Simulation summary

According to PBEsol, a Se_Sb^× center in Sb3AsSe3 in R3m (28 atoms/cell) has a mean outward shift of the defect site's first shell of neighbours of 0.088 Å and a largest shift of a host atom of 0.250 Å.
At the HSEsol level, the (001) surface of rutile SnO2 in P42/mnm (8.1 Å film) shows an electron affinity of 5.8 eV. Experimentally, SnO2 (P42/mnm) has an electron affinity of 5 eV.
According to r2SCAN, a neutral C vacancy (site 1 of 2) in Hf6ZrTiC2N6 in Pm (32-atom cell) has a density of states within about 0.4 eV of the Fermi level of 0.322 states/eV per atom.
At the r2SCAN level, a Va_S^× center (6-fold site) in BaHfS3 in I4/mcm (30 atoms/cell) shows a mean outward shift of the defect site's first shell of neighbours of 0.251 Å and a largest shift of a host atom of 0.251 Å.
At the LDA level, the (111) surface of LuIn3 in Pm-3m (5.2 Å film) (remark: doubtful) shows a density of states within about 0.2 eV of the Fermi level of 0.774 states/eV per atom.
According to RPBE, an atomically thin sheet of HfSnSe4 in P2/m (number of layers: 1) (remark: doubtful: the average over energy may be far from the value at the Fermi level itself, and can even change the other way) has a density of states within about 0.2 eV of the Fermi level of 0.196 states/eV per atom.
According to r²SCAN+D3(BJ)-ATM, a sheet of BiSbSeTe2 in C2/m (1 layer) (remark: doubtful: it includes the strain energy of another functional's geometry) has a formation energy of -0.2 eV/atom.
At the r2SCAN level, an Y_La center (12-fold site) in orthorhombic La2Ti2O7 in Cmc2_1 (1 of 8 replaced) shows a substitution energy of -0.2 eV.
At the WC level, a neutral O interstitial in ZnSe in I-4m2 (under +1.2% of biaxial strain in the (001) plane, 32-atom cell) shows a calculated widest gap near the Fermi level of 1.296 eV and a calculated gap between filled and empty levels of 1.296 eV. Experimentally, undoped ZnSe (F-43m) has a band gap of 2.6 eV (0 K).
According to HSE06@PBE, the (110) surface of rock-salt NaCl in Fm-3m (8.0 Å film) has an electron affinity of 1.8 eV. Experimentally, NaCl (Fm-3m) has an electron affinity of 0.5 eV.
At the PBEsol level, the (11-20) surface of RuPt in P-6m2 (9.6 Å film) shows a work function of 5.0 eV.
According to HSE06@PBE, an atomically thin sheet of Hf2ZrS3Se3 in Cm (2-layer slab) has an ionization potential of 6.2 eV.
At the PBEsol level, the (111) surface plane of Ni (d_slab = 6.0 Å) shows a surface energy of 2.3 J/m2. As measured, Ni (Fm-3m) has a mean surface energy of 2.28 J/m².
According to HSE06, an I_Te center (next to 3 Sc) in Sc2Ge2Te5 in P-3m1 (1 of 20 replaced) (remark: doubtful: the moment doesn't fit the electron count, so bands are partly filled on this k-mesh) has a calculated widest gap near the Fermi level of 0.898 eV, a calculated gap between filled and empty levels of 0.000 eV, a net spin moment of the cell of 0.504 μB and a largest spin moment on one atom of 0.039 μB.
According to PBEsol, In3Al2GaAs3Sb3 in P31m has a volume of 29 Å³/atom.
At the PBEsol level, the (001) surface of MnSe2 in Pa-3 (5.8 Å film) (remark: not the ground state; doubtful) shows a density of states within about 0.2 eV of the Fermi level of 0.262 states/eV per atom and a spin polarisation near the Fermi level of -69.43 %.
At the PBE level, a Ga_Si center in NbSiC2 in P6_3mc (1 of 8 replaced) shows a density of states within about 0.4 eV of the Fermi level of 0.375 states/eV per atom.
At the LDA level, the (001) surface plane of Pb2SeTe in P-1 (d_slab = 21.8 Å) shows an electron affinity of 3.7 eV.
At the PBEsol+D3 level, a neutral As interstitial in Al4PAs2Sb in Pm (32-atom cell, from the pure elements) (remark: doubtful: it includes the strain energy of another functional's geometry) shows a formation energy of 2.3 eV.
At the MACE-MPA-0 (machine-learned potential) level, the (11-20) surface plane of VReB4 in P-6m2 (d_slab = 5.7 Å) shows a surface energy of 2.8 J/m2.
At the PW91 level, the (001) surface of ScLuO3 in C2/m (11.7 Å film) shows an electron affinity of 2.2 eV.
At the PBEsol level, Ag substituting for Ti in TiNbGe2 in Amm2 (25% Ag) shows a density of states within about 0.4 eV of the Fermi level of 0.644 states/eV per atom.
At the PBE level, a neutral Ag-on-Cd antisite in Ag3Cd in P63/mmc (24-atom cell) (remark: doubtful) shows a density of states within about 0.4 eV of the Fermi level of 0.328 states/eV per atom.
According to r2SCAN, the (100) surface of WMoIn2As2 in C2/m (9.3 Å film) has a work function of 4.2 eV.
At the r2SCAN level, a Rb_i^× center in RbLuS2 in R-3m (28-atom supercell, elemental reference states) shows a formation energy of 3.3 eV.
At the GLLB-SC level, Ga2PAs in P3m1 shows a calculated smallest direct gap of 1.591 eV. Experimentally, GaP0.5As0.5 (alloy, F-43m) has a smallest direct gap of 2.04 eV (polycrystal, 1e+17 carriers per cm³, 300 K, electroreflectance).
According to AM05, In2TaVO8 in Amm2 (remark: doubtful) has a hole mass (harmonic mean over directions) of 1.714 m_e.
According to PBEsol, the (11-20) surface plane of HfTaN2 in P-6m2 (d_slab = 7.5 Å) has a work function of 4.2 eV.
According to HSE06, a C_N center (next to 2 B) in a sheet of AlBN2 (1 of 16 replaced) has an ionization potential of 6.1 eV.
At the PBE level, the (111) surface plane of Ag (d_slab = 12.0 Å) shows a density of states within about 0.2 eV of the Fermi level of 0.290 states/eV per atom.
At the r2SCAN level, the (110) surface of Ni2MgSn in Fm-3m (12.9 Å film) shows a work function of 4.2 eV.
At the PET-OMat-S (machine-learned potential) level, a Va_Ge^× center (site 1 of 7) in Ge7Si3 in Cm (30-atom supercell, Ge-rich conditions) shows a formation energy of 2.3 eV.